Computed values

| Compound | Symmetry | System | Theory | Remark | Result |
|---|---|---|---|---|---|
| AlClF$_{2}$ adsorbed on the Al-terminated (110) surface of γ-TiAl | - | - | RPBE//rev-vdW-DF2 | the same calculation in rev-vdW-DF2 missed its lab check | adsorption energy ΔE$_{ads}$ (exothermic negative) -1.59 eV; formation energy referenced to solid Al and gas-phase HCl, HF and H$_{2}$ -4.90 eV |
| ZnO | - | As$_\text{Zn}$, charge +2, spin 1/2, about C3v symmetry, nucleus: O with 1 As at 1.79 Å and 3 Zn at 2.16 Å, 1.79 Å from the atom with the most spin | DFT-HSE06 | this charge is never the stable one | ¹⁷O HFC principal value A$_{ii}$ (lowest in magnitude) -66.4 MHz; oxygen-17 hyperfine interaction tensor eigenvalue with the middle absolute value -66.4 MHz; principal component of A(¹⁷O) with the largest absolute value -100 MHz; core-polarization contribution to the ¹⁷O isotropic hyperfine coupling constant 6.84 MHz |
| bare Cu(111) | - | surface Cu atom (bonded to 9 Cu, and to Br and Hf of the adsorbate; 0.1 Å above the adsorbate-free surface's top heavy atom; one of 2 alike) beside intact adsorbed HfBr4, coverage 1.14 per nm² | PBEsol ΔSCF on r2SCAN+rVV10 geometries | its lab check passed, but had no case like this | Fermi-referenced Cu 2p3/2 XPS binding energy calibrated to a single measured peak 932.62 eV; Cu 2p3/2 binding energy shift relative to the substrate peak -0.19 eV |
| O vacancy in amorphous In–Ga–Zn–O with a cation ratio In:Ga:Zn of 4:1:1 | - | independent structural model 2 with 174 atoms | HSE06 (relaxed in HSE06) | a learned potential made the glass; not checked against measurements; the highest saddle's energy is only estimated; corrected for the glass's own relaxation | percolation barrier for migration, referenced to the deepest site, charge +2 1.54 eV |
| amorphous Ga-Zn mixed oxide with a molar Ga-to-Zn ratio of 1:2 | - | O atom (neighbours Zn at 1.83 Å (which has 3 O), Zn at 1.87 Å (4 O), Zn at 1.90 Å (3 O); 3.05 Å from the defect) at an O vacancy (charge +1; the missing O was bonded to 1 Ga and 3 Zn; nearest metals Zn at 1.6 Å, Zn at 1.9 Å, Zn at 2.2 Å, Ga at 3.2 Å and Zn at 3.2 Å) | DFT-r2SCAN | not checked against measurements; a learned potential made the glass; this form is never the stable one in HSE06 | ¹⁷O isotropic hyperfine coupling constant -69.7 MHz; smallest-magnitude principal component of the oxygen-17 hyperfine interaction -58.7 MHz; oxygen-17 principal hyperfine parameter A of intermediate magnitude -59.2 MHz; principal value of A(¹⁷O) with the largest magnitude -91.2 MHz |
| InGaZnO$_{4}$ (amorphous) | - | O atom (bonded to 1 In, 1 Ga and 1 Zn; 3.03 Å from the defect) at an O vacancy holding one H (charge -1; as H on metal; the missing O was bonded to 2 In, 1 Ga and 1 Zn; nearest metals In at 2.1 Å, Ga at 2.1 Å, Zn at 2.2 Å, In at 2.3 Å and Zn at 3.3 Å) | DFT-r2SCAN | such values missed their lab check; a learned potential made the glass; it may ionize in a larger cell; metals trap two of the electrons, and in HSE06 such forms are almost never as stable as charge +1 | ¹⁷O quadrupolar coupling constant C_Q 4.47 MHz; quadrupolar asymmetry 0.33 |
| hexagonal La$_{2}$O$_{3}$ | P$\bar{3}$m1, trigonal | Sn$_\text{La}$, charge state -1 | DFT-r2SCAN | - | average Bader charge of 2 La atoms 3.8 Å from the defect center 2.09 e; average Bader charge of 3 La atoms 3.9 Å from the defect center 2.08 e; Bader charge of one O atom 5.5 Å from the defect center -1.36 e |
| reactant complex of the gas-phase reaction Ru(chd)(CO)2 + Si(OH)(OSiH3)3 → RuH(OSi(OSiH3)3)(chd)(CO)2 | - | singlet; second reactant: a molecular model of a lone silanol; surface modeled: silica; chd: 1,3-cyclohexadiene | r2SCAN-D4//ωB97X-D3(BJ) | not checked against measurements | relative enthalpy at 298 K (vs. separated reactants) -124.8 kJ/mol |